Calculated properties

Formula, Space group, Theory, Mixing enthalpy with respect to Amm2 Sc2CoAs and Amm2 Sc2CoP [meV atom⁻¹]
Co3Sc6As2P, C2, HSE06, 2.519